First-principles data

When a vacancy of Pt beside a vacancy of Se in free-standing monolayer 1T-PtSe2 is calculated with r²SCAN+rVV10 + SOC (remark: an unsure charge correction; such values missed their lab check), the (2+/+) double donor level above the valence band is -0.78 eV, the (2+/+) double donor level below the conduction band is 2.17 eV, the position of the +2/+1 defect transition level relative to E_vac is -6.53 eV, the (−/2−) double acceptor level above the valence band is 1.88 eV, the (−/2−) double acceptor level below the conduction band is -0.49 eV and the position of the -1/-2 defect transition level relative to E_vac is -3.87 eV.
When the band of the N-H stretch of weakly hydrogen-bonded NH bonded to two Si (one mode per cell) at the reacting site before the step N-HfCl3* + NH3 → N-HfCl2(NH2)* + HCl (earlier: HfCl4 binds at N-H and loses Cl as HCl) on (0001)-oriented β-Si3N4 with 6.0 NH2 and 6.0 NH surface species per nm² (supercell cross-section 1.5 nm²) is calculated with PBEsol (remark: not checked against measurements; rough, from few k-points), the sum of the two in-plane components of the infrared intensity per cell is 350 km/mol.
We ran HSE06 on a silver interstitial defect (Ag_i) in AlN (in the lowest-energy configuration along its migration path) (remark: not checked against measurements) and found that its lowest eigenvalue of the elastic dipole tensor in charge state +1, with the Fermi level at the VBM (positive for lattice expansion) is 17.0 eV, its intermediate principal value of the force dipole tensor (elastic dipole, positive for dilation of the crystal) in the +1 charge state, E_F at the valence band top is 18.3 eV and its largest principal value of the elastic dipole tensor in charge state +1 with the Fermi level at the VBM (positive for lattice expansion) is 31.6 eV.
We ran HSE06 on HfCo6Ge6 (P6/mmm) (geometry optimized at the r²SCAN level) and found that its product of bulk resistivity and electron mean free path for current along a, with constant mean free path is 31.7 ×10⁻¹⁶ Ω m², its (ρ₀λ)_c, constant mean free path is 8.42 ×10⁻¹⁶ Ω m² and its ρ×λ figure of merit (constant mean free path, from the isotropic average of the conductivity tensor) is 16.5 ×10⁻¹⁶ Ω m².
When the reaction HCOOH* → COOH* + H* on Rh(111) precovered with 6.0 Cl per nm² (1.01 nm² cell) is calculated with rev-vdW-DF2 (remark: this method missed its lab check on clean surfaces' barriers), the transition-state energy relative to the adsorbed reactant is 0.52 eV and the activation energy of the reverse reaction from the separately adsorbed products is 0.81 eV.
When interstitial H near the Si(001)/Si4O5N2 interface (0.5 Å into the amorphous Si4O5N2 from interface 1, bonded to 1 Si at charge +1, bonded to 1 Si at charge -1, Fermi level at the VBM of Si, against H2 molecules) is calculated with HISS (remark: one site in one model; includes a wider rearrangement of the stack; not checked against measurements), the ΔH_f (q = +1) is -0.49 eV.
When Al(CH2CHCH2)Cl2(a) → Al(CH2CHCH2)Cl(a) + Cl(a) on NiAl(110)-Al/Ni is calculated with optB88-vdW//rev-vdW-DF2 (remark: this method puts whole depositions too far uphill), the reaction energy E_rxn, non-interacting separate adsorbates is 0.40 eV.
When C on As's site in zinc-blende GaAs (F-43m) (charge -1, no free-carrier scattering, 1e20 defects/cm³) is calculated with HSE06 (partly with r²SCAN force constants) + T-matrix and Boltzmann transport (remark: the same calculation in r2SCAN missed its lab check on dopants that give free carriers), the mean phonon-defect scattering rate at 0.5 THz (mass perturbation only) is 0.0082 ns⁻¹, the mean phonon-defect scattering rate at 1 THz (mass perturbation only) is 0.14 ns⁻¹, the mean phonon-defect scattering rate at 1.5 THz (mass perturbation only) is 0.78 ns⁻¹, the mean phonon-defect scattering rate at 2 THz (mass perturbation only) is 3.9 ns⁻¹, the mean phonon-defect scattering rate at 3 THz (mass perturbation only) is 22 ns⁻¹ and the mean phonon-defect scattering rate at 4 THz (mass perturbation only) is 7.7 ns⁻¹.
We ran r²SCAN on HSE06 geometries on interstitial H next to interstitial H in rutile TiO2 (P42/mnm) (charge +1, spin 1/2, about C1 symmetry, nucleus: Ti with 6 O at 1.87 to 2.03 Å, 2.87 Å from the atom with the most spin) (remark: not checked against measurements; this charge is never the stable one) and found that its ⁴⁷Ti quadrupolar coupling constant is 17.8 MHz.
When the dissociation C5H8O2 ⇌ C5H7O2⁻ + H⁺ in water (ligand, in any protonation state: acetylacetonate) is calculated with PBE0-D3(BJ)/SMD//B3LYP-D4 with 12 explicit outer waters (remark: the method's mean absolute error on like measurements is 1.6 log units), the acid dissociation exponent at 25 °C is 6.7.
We ran ωB97M-V//r²SCAN+rVV10 on the reaction O-H* + SiH3(NiPr2) → O-SiH2(NiPr2)* + H2 (SiH3(NiPr2) = (diisopropylamino)silane) on amorphous SiO2 surface with an OH density of 4.1 nm⁻² (simulation cell cross-section 1.45 nm²) (remark: r2SCAN+rVV10 missed its lab check on barriers; one patch of a glass that a learned potential made; the slab has a lower form) and found that its ΔE‡ relative to the separated reactants is 0.58 eV.
When the reaction Ru(tmm)(CO)3 → C7H5O3Ru* + H* (by C-H scission; Ru(tmm)(CO)3 = tricarbonyl(trimethylenemethane)ruthenium) at a full inhibitor layer of ethanol (bound by EtOH → C2H5O* + ½ H2; 4.2 per nm²) on clean Pt(111) (simulation cell cross-section 1.67 nm²) is calculated with r²SCAN+rVV10 (remark: the reference layer relaxed to a lower form), the Bader net atomic charge of the reacting Pt at the saddle point is 0.10 e, the Bader net atomic charge of the reacting C at the saddle point is -0.16 e and the Bader net atomic charge of the reacting H at the saddle point is 0.03 e.
When the reaction GeCl2I(g) + e⁻ → GeClI⁺(g) + Cl⁻(g) + e⁻ is calculated with ωB97M-V//ωB97X-D3(BJ) (remark: not checked against measurements), the reaction threshold energy from thermochemistry at 0 K is 7.91 eV.
We ran HSE06 ΔSCF on r²SCAN geometries on an In atom (with a share of the trapped electrons; neighbours O at 2.11, 2.11 and 2.23 Å; nearest metal In at 2.80 Å; 2.76 Å from the defect) at interstitial H (charge -1; as a hydroxyl; nearest metals In at 2.6 Å, In at 2.7 Å, In at 2.8 Å, In at 2.8 Å and Zn at 3.1 Å) in non-crystalline In–Ga–Zn oxide with [In]:[Ga]:[Zn] = 4:2:3 (remark: not checked against measurements; a learned potential made the glass; it may ionize in a larger cell; metals trap two of the electrons, and in HSE06 such forms are almost never as stable as charge +1; includes a lasting rearrangement of the glass; without the cell's charged background, about 0.2 eV higher per unit of positive charge) and found that its indium 3d core-level binding energy minus its mean value in the film without defects is -0.41 eV.
We ran harmonic transition-state theory on RPBE//rev-vdW-DF2 on the dissociation of adsorbed Al(CH3CH(CH2)CH3)2Cl into adsorbed Al(CH3CH(CH2)CH3)Cl and CH3CH(CH2)CH3 on Al-terminated Al3Ti(110) (remark: the saddle has no imaginary mode on a rigid slab) and found that its log10 k_f(200 °C) in s⁻¹ is 11.1, its log10 k_f(300 °C) in s⁻¹ is 11.3, its log10 k_f(400 °C) in s⁻¹ is 11.5, its log10 of the reverse rate coefficient in s⁻¹ per surface site at 300 °C, for unit coverages of the reacting species is 6.1 and its log10 of the reactive uptake coefficient per gas-surface collision at T = 300 °C is -8.0.
When the gas-phase reaction HfMe4 → HfMe3 + Me is calculated with CCSD(T)//PBE0-D3(BJ) (remark: not checked against measurements), the bond strength as the dissociation enthalpy at T = 298 K is 338.5 kJ/mol.
When AlMe2Cl adsorbed on bare monoclinic ZrO2(001) (coverage 0.93 per nm², intact) is calculated with r²SCAN+rVV10 (remark: the surface is metastable, as it has a lower form; at best metastable, as a reacted form is lower in r2SCAN+rVV10; a bond of the surface opens), the slab deformation energy is 0.71 eV, the E_def(adsorbate) is 0.99 eV, the adsorbate-surface interaction energy relative to the deformed fragments is -4.91 eV and the ΔE_c,nl on adsorption (nonlocal dispersion term) is -0.40 eV.
When the dissociative (e,2e) ionization of gas-phase RuCl2(CO)4 to CO⁺ and neutral RuCl2(CO)3 is calculated with r²SCAN-D4//ωB97X-D3(BJ) (remark: not checked against measurements), the reaction threshold energy from thermochemistry at 0 K is 15.01 eV.
When magnesium incorporated on the aluminum sublattice (Mg_Al) in theta-Al2O3 (ground-state configuration in each charge state) is calculated with HSEsol (remark: the supercell may bias an open shell's anisotropy; not checked against measurements), the lowest eigenvalue of the elastic dipole tensor in charge state +1, with the Fermi level at the VBM (positive for lattice expansion) is 4.1 eV, the intermediate principal value of the force dipole tensor (elastic dipole, positive for dilation of the crystal) in the +1 charge state, E_F at the valence band top is 10.7 eV and the largest principal value of the elastic dipole tensor in charge state +1 with the Fermi level at the VBM (positive for lattice expansion) is 12.7 eV.
We ran r²SCAN+rVV10 on the etch step HF(g) → F (on 1 Hf) + H (on 1 O) (HF splitting its H-F bond, starting over Hf and O) on pristine monoclinic HfO2(-111) (1.31 nm^2 surface supercell) (remark: not checked against measurements; no saddle was found; the barrier from the intact adsorbed state is unknown) and found that its activation energy from the initial state is 0.00 eV.
When carbon incorporated on the oxygen sublattice (C_O) in beta-Ga2O3 (O sublattice position coordinated by 4 Ga atoms, mean separation 2.01 Å, total spin magnetization 1 μB (charge state -1), 0 μB (charge state -2), metastable state of the -1 defect) is calculated with HSE06 (remark: such values missed their lab check), the ΔE_rel at q = -1, initial geometry q = -2 is 1.03 eV, the Huang–Rhys factor in charge state -1, starting from the geometry of charge state -2 is 25, the effective phonon frequency ħΩ for charge state -1 in the -1/-2 configuration coordinate diagram is 35 meV, the ΔE_rel at q = -2, initial geometry q = -1 is 1.14 eV, the Huang–Rhys factor in charge state -2, starting from the geometry of charge state -1 is 24 and the effective phonon frequency ħΩ for charge state -2 in the -1/-2 configuration coordinate diagram is 41 meV.
We ran ωB97M-V//ωB97X-D3(BJ) on the gas-phase dissociative electron attachment e⁻ + TiCpBr → TiBr + Cp⁻ (remark: not checked against measurements) and found that its reaction threshold energy from thermochemistry at 0 K is 2.84 eV.
We ran RPBE on rescaled r²SCAN geometries on the bound H–vacancy pair, with the vacancy on the V site, in V2N (P-31m) (remark: not checked against measurements) and found that its common logarithm of the vacancy content per matrix atom that puts half of the H in H–vacancy complexes at 100 °C is -3.3, its common logarithm of the vacancy content per matrix atom that puts half of the H in H–vacancy complexes at 400 °C is -2.2 and its common logarithm of the vacancy content per matrix atom that puts half of the H in H–vacancy complexes at 800 °C is -1.7.
We ran transition-state theory on RPBE//r²SCAN+rVV10 on the etch step (*Ge)SiCl3 + HCl(g) → *GeH + SiCl4(g) (HCl breaking the last Si-Ge back bond; once the site has reacted with 2 Cl2; Ge in place of two of the site's Si neighbours) on Si(100)-(2×1), with one Cl on each dimer atom (1.18 nm² cell) (remark: r2SCAN+rVV10 missed its lab check on barriers; a higher saddle may lie on the way; a lower path may exist; includes the strain of a crowded layer; other bonds change too) and found that its base-10 logarithm of the forward rate per unoccupied site in s⁻¹, from the gas at 1 Torr, 25 °C is -0.1, its base-10 logarithm of the forward rate per unoccupied site in s⁻¹, from the gas at 1 Torr, 250 °C is 1.3 and its base-10 logarithm of the forward rate per unoccupied site in s⁻¹, from the gas at 1 Torr, 600 °C is 2.2.